compound; space group; system; functional; remark; result
orthorhombic beryllium mercury telluride (BeHg2Te3); #36; -; r2SCAN; -; "onset of the high-absorption region (α ≥ 10/μm) 1.966 eV; R at 589 nm 38.31 %; index of refraction at 589 nm 4.129; index of refraction at 193 nm 1.535; k at 193 nm 2.250"
tetragonal TaTiCo4Al2 intermetallic; #123; -; SevenNet-l3i5 (machine-learned potential); -; "c44 73.22 GPa; Voigt-Reuss-Hill Poisson ratio ν_VRH 0.410; polycrystalline P-wave velocity 5.162 km s⁻¹; shear sound speed (polycrystalline) 2.019 km s⁻¹; elastic Debye temperature θ_D 291.1 K"
tetragonal Ac2HfN2O2; #139; -; SevenNet-0 (machine-learned potential); without LO-TO splitting; highest-frequency Γ mode without LO–TO splitting 541 cm⁻¹
trigonal Sb3GaN4; #156; -; PBEsol+D3(BJ); -; calculated direct gap E_g,dir 0.864 eV
orthorhombic tantalum niobium arsenide (TaNbAs2); #44; +2.4% (001) biaxial strain; HSE06; -; "energy relative to the unstrained structure 20.35 meV atom⁻¹; average in-plane stress (σ_xx + σ_yy)/2 (tensile > 0) 7.987 GPa"
BiGaAs2; R3m; on the lattice of BiSbAs2; mBEEF; -; calculated band gap 0.00 eV
rhombohedral gold copper bromide (AuCuBr6); #148; under biaxial strain of -3% in the (0001) plane, other dimensions fixed; LDA; -; calculated band gap 0.00 eV
rhombohedral Mg4RhCd2Ag intermetallic; #166; -; SevenNet-0 (machine-learned potential); -; bulk elastic modulus 62 GPa
RbAuSe; Cmcm; +2% biaxial strain in the (001) plane; PBEsol; -; "mean electronic dielectric constant ε_∞ 4.774; directionally averaged long-wavelength refractive index 2.185"
orthorhombic TaV2Ni6Hg3 intermetallic; #65; lattice fixed to that of TaV2Ni6Zn3; r²SCAN+rVV10; -; calculated band gap 0.00 eV
La2NiSn; Pnma; -; optB88-vdW; doubtful: it includes the strain energy of another functional's geometry; ΔH_f -0.59 eV per atom
monoclinic NiCo2Se4; #12; -; r2SCAN; -; calculated band gap 0.00 eV